DFT results

bare CoSi2(111), ending in a Si-Co-Si trilayer, ordered monolayer of the phosphonic acid C12H27O3P (R-PO(OH)2 → RPO3H* + ½ H2, R = dodecyl), molecules packed at 4.1 per nm², 2 to a cell
functional: optB88-vdW on rev-vdW-DF2 geometries
remark: not checked against measurements; noisy by about 0.05 eV
work function of the uncoated surface: 5.32 eV

(111) face of bare platinum, ordered monolayer of the sulfonic acid C10H5F17O3S (R-SO3H → RSO3* + ½ H2, R = 1H,1H,2H,2H-perfluorodecyl), molecules packed at 2.5 per nm², 1 to a cell
functional: optB88-vdW on rev-vdW-DF2 geometries
remark: not checked against measurements; noisy by about 0.05 eV
work function of the uncoated surface: 6.00 eV

bare β-Mo2N(001), ordered monolayer of the phosphonic acid C8H19O3P (R-PO(OH)2 → RPO3H* + ½ H2, R = octyl), 3.69 molecules per nm², 2 per cell
functional: r2SCAN+rVV10 on rev-vdW-DF2 geometries
remark: not checked against measurements; r2SCAN+rVV10's magnetism here may be an artefact
work function of the uncoated surface: 3.80 eV

bare Ir(111), ordered monolayer of the alkyne C20H38 (R-C≡CH → RCC* + ½ H2, R = octadecyl), 3.93 molecules per nm², 1 per cell
functional: rev-vdW-DF2
remark: not checked against measurements
work function of the uncoated surface: 5.78 eV

(111) face of bare aluminum, ordered monolayer of the carboxylic acid C12H24O2 (R-COOH → RCOO* + ½ H2, R = undecyl), molecules packed at 4.84 per nm², 1 to a cell
functional: BEEF-vdW on rev-vdW-DF2 geometries
remark: not checked against measurements
work function of the uncoated surface: 4.32 eV

(110) face of bare copper, ordered monolayer of the phosphonic acid C8H19O3P (R-PO(OH)2 → RPO3H* + ½ H2, R = octyl), molecules packed at 3.72 per nm², 1 to a cell
functional: rev-vdW-DF2
remark: not checked against measurements
work function of the uncoated surface: 4.73 eV

(110) face of bare tantalum, ordered monolayer of the carboxylic acid C8H8O2 (R-COOH → RCOO* + ½ H2, R = benzyl), molecules packed at 4.35 per nm², 2 to a cell
functional: optB88-vdW on rev-vdW-DF2 geometries
remark: not checked against measurements; noisy by about 0.05 eV
work function of the uncoated surface: 4.99 eV

(111) face of bare nickel, ordered monolayer of the alkyne C10H18 (R-C≡CH → RCC* + ½ H2, R = octyl), molecules packed at 4.81 per nm², 1 to a cell
functional: optB88-vdW on rev-vdW-DF2 geometries
remark: not checked against measurements; noisy by about 0.05 eV
work function of the uncoated surface: 5.38 eV

(110) face of bare tungsten, ordered monolayer of the carboxylic acid C13H23F3O2 (R-COOH → RCOO* + ½ H2, R = 12,12,12-trifluorododecyl), molecules packed at 4.72 per nm², 1 to a cell
functional: rev-vdW-DF2
remark: not checked against measurements
work function of the uncoated surface: 5.07 eV

(0001) face of bare titanium, ordered monolayer of the thiol C10H5F17S (R-SH → RS* + ½ H2, R = 1H,1H,2H,2H-perfluorodecyl), molecules packed at 2.25 per nm², 1 to a cell
functional: optB88-vdW on rev-vdW-DF2 geometries
remark: not checked against measurements; r2SCAN+rVV10's magnetism here may be an artefact; noisy by about 0.05 eV
work function of the uncoated surface: 4.58 eV

bare θ-TaN(0001), Ta termination, ordered monolayer of the thiol C18H38S (R-SH → RS* + ½ H2, R = octadecyl), molecules packed at 4.48 per nm², 1 to a cell
functional: BEEF-vdW on rev-vdW-DF2 geometries
remark: not checked against measurements
work function of the uncoated surface: 5.26 eV

bare RuAl(110), ordered monolayer of the phosphonic acid C6H7O3P (R-PO(OH)2 → RPO3H* + ½ H2, R = phenyl), 3.19 molecules per nm², 2 per cell
functional: optB88-vdW on rev-vdW-DF2 geometries
remark: not checked against measurements; r2SCAN+rVV10's magnetism here may be an artefact; noisy by about 0.05 eV
work function of the uncoated surface: 4.92 eV

bare RuO2(110), ordered monolayer of the sulfonic acid C6H6O3S (R-SO3H → RSO3* + H*, R = phenyl, H* on a surface anion), 3.4 molecules per nm², 2 per cell
functional: BEEF-vdW on rev-vdW-DF2 geometries
remark: not checked against measurements; r2SCAN+rVV10's magnetism here may be an artefact
work function of the uncoated surface: 5.78 eV

bare tetragonal W2N(001), of the β-Mo2N type, ordered monolayer of the carboxylic acid C7H6O2 (R-COOH → RCOO* + ½ H2, R = phenyl), 3.64 molecules per nm², 2 per cell
functional: BEEF-vdW on rev-vdW-DF2 geometries
remark: not checked against measurements
work function of the uncoated surface: 4.18 eV

bare WC(0001), ending in W, ordered monolayer of the carboxylic acid C19H38O2 (R-COOH → RCOO* + ½ H2, R = octadecyl), molecules packed at 5.47 per nm², 2 to a cell
functional: BEEF-vdW on rev-vdW-DF2 geometries
remark: not checked against measurements
work function of the uncoated surface: 5.09 eV

(110) face of bare niobium, ordered monolayer of the carboxylic acid C19H38O2 (R-COOH → RCOO* + ½ H2, R = octadecyl), molecules packed at 3.72 per nm², 2 to a cell
functional: r2SCAN+rVV10 on rev-vdW-DF2 geometries
remark: not checked against measurements
work function of the uncoated surface: 4.67 eV